First-principles data

1. cubic Na4Ba3SrAs4 in No. 215: DFT-PBEsol signed birefringence (n_ε − n_ω) 0.000
2. tetragonal BaSrF4 in No. 123, 1/1 superlattice: DFT-PBEsol signed birefringence (n_ε − n_ω) 0.002
3. rhombohedral SnHfO3 in No. 160: DFT-PBEsol signed birefringence (n_ε − n_ω) -0.086
4. cubic BeHg3S4 in No. 215: DFT-PBEsol signed birefringence (n_ε − n_ω) 0.000
5. rhombohedral TlPF6 in No. 166, under biaxial strain of +1.6% in the (0001) plane, other dimensions fixed: DFT (r2SCAN) (remark: doubtful: two programs disagree under PBEsol) signed birefringence (n_ε − n_ω) 0.034
6. trigonal ScAl5N6 in No. 156: DFT-PBEsol signed birefringence (n_ε − n_ω) 0.005
7. cubic Ba2AlBiO6 in No. 225: AK13 signed birefringence (n_ε − n_ω) 0.000
8. rhombohedral Cd2Be2S3Se in No. 160: DFT (r2SCAN) (remark: doubtful: two programs disagree under PBEsol) signed birefringence (n_ε − n_ω) 0.088
9. Ca3BSbO3 in P63/mmc: DFT-PBEsol signed birefringence (n_ε − n_ω) -0.126
10. cubic LiZrPtIn in No. 216: HLE16 signed birefringence (n_ε − n_ω) 0.000
11. trigonal MgCd2S3 in No. 164, (0001) in-plane biaxial strain of +1.5%: DFT-PBEsol (remark: doubtful: two programs disagree under PBEsol) signed birefringence (n_ε − n_ω) -0.036